At the r²SCAN+rVV10 level, Cd2Sn2AsP3 (C2) (at 300 K) shows a frequency below which heat is carried in 100 nm grains (50%) of 50 cm-1 and a frequency below which heat is carried in 100 nm grains (90%) of 115 cm-1.

According to r²SCAN+rVV10, TaS3 (C2/m) (at 600 K) has a frequency below which heat is carried in 100 nm grains (50%) of 69 cm-1 and a frequency below which heat is carried in 100 nm grains (90%) of 247 cm-1.

According to DFT (r2SCAN), Al₄Gd₄O₁₁ (Pm) (at 300 K) has a frequency below which heat is carried in 100 nm grains (50%) of 74 cm-1 and a frequency below which heat is carried in 100 nm grains (90%) of 427 cm-1.

At the r²SCAN+rVV10 level, P₆Sr₃UY₂ (C2/m) (at 600 K) shows a frequency below which heat is carried in 100 nm grains (50%) of 67 cm-1 and a frequency below which heat is carried in 100 nm grains (90%) of 128 cm-1.

According to r²SCAN+rVV10, Cs₂MoSe₄ (Pnma) (at 300 K) has a frequency below which heat is carried in 100 nm grains (50%) of 21 cm-1 and a frequency below which heat is carried in 100 nm grains (90%) of 46 cm-1.

At the DFT (r2SCAN) level, As₂InLaO₈ (I4̄) (at 600 K) shows a frequency below which heat is carried in 100 nm grains (50%) of 85 cm-1 and a frequency below which heat is carried in 100 nm grains (90%) of 434 cm-1.

At the DFT (r2SCAN) level, calcium orthotellurate (R3̄) (at 600 K) shows a frequency below which heat is carried in 100 nm grains (50%) of 79 cm-1 and a frequency below which heat is carried in 100 nm grains (90%) of 186 cm-1.

According to r²SCAN+U, CrMn₂O₆Sb (P2₁/c) (at 600 K) has a frequency below which heat is carried in 100 nm grains (50%) of 71 cm-1 and a frequency below which heat is carried in 100 nm grains (90%) of 364 cm-1.

At the r²SCAN+rVV10 level, YVSe4 (P-1) (at 600 K) shows a frequency below which heat is carried in 100 nm grains (50%) of 27 cm-1 and a frequency below which heat is carried in 100 nm grains (90%) of 87 cm-1.

According to DFT (r2SCAN), spinel MgO₄Rh₂ (Fd3̄m) (at 300 K) has a frequency below which heat is carried in 100 nm grains (50%) of 118 cm-1 and a frequency below which heat is carried in 100 nm grains (90%) of 228 cm-1.

According to DFT (r2SCAN), O₆SnSr₄ (R3̄c) (at 300 K) has a frequency below which heat is carried in 100 nm grains (50%) of 74 cm-1 and a frequency below which heat is carried in 100 nm grains (90%) of 237 cm-1.

According to DFT (r2SCAN), Ga₂GeS (I4̄2d) (at 600 K) has a frequency below which heat is carried in 100 nm grains (50%) of 57 cm-1 and a frequency below which heat is carried in 100 nm grains (90%) of 126 cm-1.

According to r²SCAN+rVV10, NSbSr₂Zn (P2₁/m) (at 600 K) has a frequency below which heat is carried in 100 nm grains (50%) of 56 cm-1 and a frequency below which heat is carried in 100 nm grains (90%) of 110 cm-1.

At the r²SCAN+U level, ZnCrP2O7 (P-1) (at 600 K) shows a frequency below which heat is carried in 100 nm grains (50%) of 87 cm-1 and a frequency below which heat is carried in 100 nm grains (90%) of 511 cm-1.

At the r²SCAN+rVV10 level, DyNaSe₂ (R3̄m) (at 300 K) shows a frequency below which heat is carried in 100 nm grains (50%) of 71 cm-1 and a frequency below which heat is carried in 100 nm grains (90%) of 145 cm-1.

According to DFT (r2SCAN), Co₂GaSbTa₂ (I4̄2d) (at 600 K) has a frequency below which heat is carried in 100 nm grains (50%) of 81 cm-1 and a frequency below which heat is carried in 100 nm grains (90%) of 172 cm-1.

At the r²SCAN+rVV10 level, Si₂Te (Cmcm) (at 600 K) shows a frequency below which heat is carried in 100 nm grains (50%) of 81 cm-1 and a frequency below which heat is carried in 100 nm grains (90%) of 221 cm-1.

According to r²SCAN+U, AlCrO₆Sb (P4₂nm) (at 600 K) has a frequency below which heat is carried in 100 nm grains (50%) of 122 cm-1 and a frequency below which heat is carried in 100 nm grains (90%) of 355 cm-1.

At the r²SCAN+rVV10 level, BaCa₂Se₃ (P3̄m1) (at 600 K) shows a frequency below which heat is carried in 100 nm grains (50%) of 70 cm-1 and a frequency below which heat is carried in 100 nm grains (90%) of 124 cm-1.

According to DFT (r2SCAN), BLa₃O₉W (P6₃) (at 300 K) has a frequency below which heat is carried in 100 nm grains (50%) of 62 cm-1 and a frequency below which heat is carried in 100 nm grains (90%) of 389 cm-1.

According to r²SCAN+U, BaCoO₅Sr₂ (I4/mcm) (at 300 K) has a frequency below which heat is carried in 100 nm grains (50%) of 66 cm-1 and a frequency below which heat is carried in 100 nm grains (90%) of 273 cm-1.

At the r²SCAN+U level, InMoO4 (Cmmm) (at 600 K) shows a frequency below which heat is carried in 100 nm grains (50%) of 128 cm-1 and a frequency below which heat is carried in 100 nm grains (90%) of 297 cm-1.

According to r²SCAN+rVV10, CrGeS3 (P21/m) (at 600 K) has a frequency below which heat is carried in 100 nm grains (50%) of 78 cm-1 and a frequency below which heat is carried in 100 nm grains (90%) of 169 cm-1.

At the DFT (r2SCAN) level, AgCuCdSiS4 (I-4) (at 300 K) shows a frequency below which heat is carried in 100 nm grains (50%) of 35 cm-1 and a frequency below which heat is carried in 100 nm grains (90%) of 74 cm-1.